Simulation summary

Within r²SCAN+U+rVV10, KNa2VBr6 (R3) is found to have a quadrupole coupling size (V) of 8.98 MHz and a highest NQR line (V) of 1.92 MHz. Within r²SCAN+rVV10, In2CrGeSe6 (C2/c) is found to have a quadrupole coupling size (Cr) of 3.49 MHz, a highest NQR line (Cr) of 1.97 MHz, a field gradient Vzz (Ge) of -4.04 ×10²¹ V/m², a field gradient's asymmetry (Ge) of 0.10, a quadrupole coupling size (Ge) of 19.1 MHz and a highest NQR line (Ge) of 3.19 MHz. monoclinic Hf1 Mn2 Se6 (C2/m) was studied in r²SCAN+rVV10, where its quadrupole coupling size (Hf) equals 531 MHz and its highest NQR line (Hf) equals 113 MHz. Within r²SCAN, tetragonal Ga2 Mo5 Ti1 (P-4m2) is found to have a quadrupole coupling size (Ga) of 2.78 MHz and a highest NQR line (Ga) of 1.39 MHz. orthorhombic Cs2 Mn3 S4 (Ibam) was studied in r²SCAN+rVV10, where its quadrupole coupling size (S) equals 4.28 MHz and its highest NQR line (S) equals 2.21 MHz. monoclinic K1 Sc1 Se4 Si1 (P2_1/m) was studied in r²SCAN+rVV10, where its quadrupole coupling size (Sc) equals 16.0 MHz, its highest NQR line (Sc) equals 3.14 MHz, its field gradient Vzz (Si) equals 0.91 ×10²¹ V/m² and its field gradient's asymmetry (Si) equals 0.81. monoclinic In1 Pd6 Si1 Sr2 (C2/m) was studied in r²SCAN, where its quadrupole coupling size (In) equals 482 MHz, its highest NQR line (In) equals 80.1 MHz, its field gradient Vzz (Si) equals -4.75 ×10²¹ V/m² and its field gradient's asymmetry (Si) equals 0.09. hexagonal Ce1 Cl2 H1 (P6_3/mmc) was studied in r²SCAN+rVV10, where its quadrupole coupling size (Cl) equals 0.495 MHz and its highest NQR line (Cl) equals 0.248 MHz. Within r²SCAN, tetragonal Cr1 Ni2 Zn1 (P4/mmm) is found to have a quadrupole coupling size (Ni) of 3.65 MHz, a highest NQR line (Ni) of 1.83 MHz, a field gradient Vzz (Zn) of -1.08 ×10²¹ V/m², a field gradient's asymmetry (Zn) of 0.00, a quadrupole coupling size (Zn) of 3.19 MHz and a highest NQR line (Zn) of 0.957 MHz. tetragonal Mn1 Pt5 Sb1 (P4/mmm) was studied in r²SCAN, where its quadrupole coupling size (Sb) equals 46.6 MHz and its highest NQR line (Sb) equals 14.0 MHz. Within r²SCAN+rVV10, trigonal Cl6 K1 Mg1 Sc1 (P-31c) is found to have a quadrupole coupling size (Mg) of 0.100 MHz, a highest NQR line (Mg) of 0.030 MHz, a field gradient Vzz (Sc) of 0.014 ×10²¹ V/m², a field gradient's asymmetry (Sc) of 0.00, a quadrupole coupling size (Sc) of 0.073 MHz and a highest NQR line (Sc) of 0.016 MHz. Within r²SCAN, hexagonal B2 Ca1 La1 Pd8 (P6/mmm) is found to have a quadrupole coupling size (La) of 82.9 MHz, a highest NQR line (La) of 17.8 MHz, a field gradient Vzz (B) of -0.62 ×10²¹ V/m², a field gradient's asymmetry (B) of 0.00, a quadrupole coupling size (B) of 0.607 MHz and a highest NQR line (B) of 0.303 MHz. BaSr2Mg2Ga2 (R-3m) was studied in r²SCAN, where its quadrupole coupling size (Sr) equals 25.2 MHz, its highest NQR line (Sr) equals 4.20 MHz, its field gradient Vzz (Mg) equals 2.74 ×10²¹ V/m², its field gradient's asymmetry (Mg) equals 0.00, its quadrupole coupling size (Mg) equals 13.2 MHz and its highest NQR line (Mg) equals 3.95 MHz. Within r²SCAN, tetragonal Ru4 Sn3 Ti1 (I4/mmm) is found to have a quadrupole coupling size (Ru) of 10.6 MHz and a highest NQR line (Ru) of 3.14 MHz. rhombohedral Al1 Au6 Ba2 Mg1 (R-3m) was studied in r²SCAN, where its quadrupole coupling size (Mg) equals 13.1 MHz, its highest NQR line (Mg) equals 3.94 MHz, its field gradient Vzz (Al) equals 2.55 ×10²¹ V/m², its field gradient's asymmetry (Al) equals 0.00, its quadrupole coupling size (Al) equals 9.03 MHz and its highest NQR line (Al) equals 2.71 MHz. Within r²SCAN, ZrAuIn2 (P4/mmm) is found to have a quadrupole coupling size (In) of 290 MHz and a highest NQR line (In) of 48.3 MHz. Within r²SCAN, ZnGeTeO6 (P312) is found to have a quadrupole coupling size (Ge) of 10.9 MHz, a highest NQR line (Ge) of 1.82 MHz, a field gradient Vzz (Te) of 4.63 ×10²¹ V/m², a field gradient's asymmetry (Te) of 0.00, a field gradient Vzz (O) of -12.1 ×10²¹ V/m² and a field gradient's asymmetry (O) of 0.60. ZrCuInGa (Pmmm) was studied in r²SCAN, where its quadrupole coupling size (Cu) equals 13.7 MHz, its highest NQR line (Cu) equals 6.88 MHz, its field gradient Vzz (In) equals 13.2 ×10²¹ V/m², its field gradient's asymmetry (In) equals 0.51, its quadrupole coupling size (In) equals 246 MHz and its highest NQR line (In) equals 40.2 MHz. cubic Bi4 Hf3 Ni3 (I-43d) was studied in r²SCAN, where its quadrupole coupling size (Ni) equals 6.31 MHz, its highest NQR line (Ni) equals 3.15 MHz, its field gradient Vzz (Bi) equals -20.1 ×10²¹ V/m², its field gradient's asymmetry (Bi) equals 0.00, its quadrupole coupling size (Bi) equals 205 MHz and its highest NQR line (Bi) equals 34.2 MHz. BAsO3 (P-1) was studied in r²SCAN+rVV10, where its quadrupole coupling size (As) equals 215 MHz and its highest NQR line (As) equals 108 MHz. monoclinic As1 Cr1 O5 (P2_1/c) was studied in r²SCAN+U+rVV10, where its quadrupole coupling size (As) equals 31.5 MHz and its highest NQR line (As) equals 16.5 MHz. Within r²SCAN, tetragonal In1 Rh4 Sn3 Sr2 (P-4m2) is found to have a quadrupole coupling size (In) of 17.2 MHz and a highest NQR line (In) of 2.87 MHz. Sr2EuRuO6 (P21/c) was studied in r²SCAN, where its quadrupole coupling size (Ru) equals 11.8 MHz and its highest NQR line (Ru) equals 3.48 MHz. Ca2ZnAsP (Cmc21) was studied in r²SCAN, where its quadrupole coupling size (As) equals 78.7 MHz, its highest NQR line (As) equals 40.1 MHz, its field gradient Vzz (P) equals 4.99 ×10²¹ V/m² and its field gradient's asymmetry (P) equals 0.68.